We ran HSE06 ΔSCF on r2SCAN geometries on a Zn atom (neighbours O at 1.84, 1.90 and 1.95 Å; nearest metal In at 2.89 Å; 2.28 Å from the defect) at an O vacancy (charge +2; the missing O was bonded to 1 In, 1 Ga and 1 Zn; nearest metals Zn at 2.3 Å, In at 3.3 Å, Ga at 3.3 Å and In at 3.6 Å) in low-density amorphous structure of InGaZnO4 at 4.75 grams per cubic centimetre (remark: not checked against measurements; a learned potential made the glass; without the cell's charged background, about 0.2 eV higher per unit of positive charge) and found that its Zn 2p core-level binding energy shift relative to the Zn average in the defect-free film is 0.70 eV.